{"compound": "Al2CuAg", "space_group": "Cmme", "method": "r2SCAN+SOC", "DOS near EF (about ±0.2 eV) [states/eV per atom]": 0.267}
{"compound": "Cd3PbS4", "space_group": "Cm", "method": "HSE06", "remark": "without LO-TO splitting", "top zone-centre optical mode [cm-1]": 308}
{"compound": "Cu2SiTe3", "space_group": "Cmc21", "method": "HISS", "computed band gap Eg [eV]": 1.02}
{"compound": "Al6As5Sb", "space_group": "P-4m2", "method": "PBEsol", "lowest optical-branch frequency at the BZ center (negative for an imaginary mode) [cm-1]": 53.21}
{"compound": "Zr2Hf2CN3", "space_group": "P-3m1", "method": "r²SCAN", "a-axis lattice constant [angstrom]": 3.188, "unit cell dimension c [angstrom]": 10.97, "volumetric mass density [g/cm³]": 10.20, "mean NN distance [angstrom]": 2.281}
{"compound": "rutile WO2", "space_group": "P42/mnm", "system": "-0.5% biaxial strain in the (100) plane", "method": "HSEsol+SOC", "DOS near EF (about ±0.2 eV) [states/eV per atom]": 0.163}
{"compound": "HgCPN", "space_group": "P21/m", "method": "rVV10", "polycrystalline transverse sound velocity [km s⁻¹]": 1.182, "Debye temperature (elastic) [K]": 143.4}
{"compound": "Zn3HgMg2Se6", "space_group": "P3m1", "method": "r2SCAN+rVV10", "computed lowest direct band-gap energy E_dir [eV]": 0.940}
{"compound": "NbTiSe4", "space_group": "P2/m", "system": "+2% biaxial strain parallel to (001)", "method": "GFN1-xTB (tight binding)", "remark": "doubtful: it relaxed to a cell whose proportions differ from the given one's by over 8%", "lowest optical-branch frequency at the BZ center (negative for an imaginary mode) [cm-1]": 50.55}
{"compound": "Ga2SbS4", "space_group": "I4/m", "system": "+1.6% biaxial strain parallel to (001)", "method": "r²SCAN", "(001) out-of-plane strain [%]": -0.232}
{"compound": "Cs2TeO4", "space_group": "I4/mmm", "method": "r²SCAN", "ΔHf [eV/atom]": -1.49}
{"compound": "GaAl3C2O2", "space_group": "Fmm2", "method": "r²SCAN", "computed band gap Eg [eV]": 1.42}
{"compound": "Au2Pd3Mg", "space_group": "P-3m1", "method": "r²SCAN", "volumetric mass density [g/cm³]": 12.73, "mean NN distance [angstrom]": 2.728, "a-axis lattice constant [angstrom]": 4.499, "unit cell dimension c [angstrom]": 5.485, "mean distance d_avg of the 8 nearest atoms from the Au site [angstrom]": 2.756}
{"compound": "Ti5Pt3", "space_group": "Im-3m", "system": "on the lattice of Ti5Rh3", "method": "r²SCAN", "DOS near EF (about ±0.2 eV) [states/eV per atom]": 0.797}
{"compound": "Mg2SeTe", "space_group": "I-42d", "system": "at p = 3 GPa", "method": "revTPSS", "mean atomic volume [Å3/atom]": 28.2}
{"compound": "ZnMn4SSeTe3", "space_group": "Cm", "method": "PBEsol", "remark": "not the ground state; without LO-TO splitting", "top zone-centre optical mode [cm-1]": 293}
{"compound": "D022 TaAl3", "space_group": "I4/mmm", "system": "+2.25% shear strain between [100] and [001]", "method": "PBEsol", "DOS near EF (about ±0.2 eV) [states/eV per atom]": 0.169, "average Fermi velocity [10⁵ m/s]": 3.270, "strain energy per atom [meV/atom]": 2.706, "σ_shear [GPa]": 2.474}
{"compound": "MnCa2O3", "space_group": "Immm", "method": "PBEsol+DMFT", "largest screened d-shell local moment in the paramagnetic phase [μ_B]": 4.132, "instantaneous d-shell moment (maximum over sites) [μ_B]": 4.235}
{"compound": "Mn2SiMoC4", "space_group": "P3m1", "method": "HSE06", "mean atomic volume [Å3/atom]": 11.7}
{"compound": "Mo5Hf", "space_group": "P4/mmm", "method": "PBEsol", "ρλ perpendicular to the c-axis [10⁻¹⁶ Ω m²]": 8.278, "out-of-plane (c-axis) ρλ product [10⁻¹⁶ Ω m²]": 11.13, "Poisson's ratio from the Hill-averaged bulk and shear moduli": 0.303, "longitudinal sound velocity vl (polycrystalline) [km s⁻¹]": 5.809, "polycrystalline transverse sound velocity [km s⁻¹]": 3.090, "Debye temperature (elastic) [K]": 407.4}
{"compound": "Nb4Ru", "space_group": "R-3m", "method": "HSE06", "ΔHf [eV/atom]": -0.26}
{"compound": "TiSi3C4", "space_group": "P3m1", "method": "PBEsol", "Debye temperature (elastic) [K]": 773.9}
{"compound": "SnMnNa2S4", "space_group": "I-4", "method": "HSE06", "remark": "doubtful: it relaxed to a cell whose proportions differ from the given one's by over 8%", "magnetic moment per atom [μB per atom]": 0.00}
{"compound": "MoWTaP3", "space_group": "Cm", "method": "PBEsol", "longitudinal sound velocity vl (polycrystalline) [km s⁻¹]": 6.340, "polycrystalline transverse sound velocity [km s⁻¹]": 3.651, "Debye temperature (elastic) [K]": 493.9}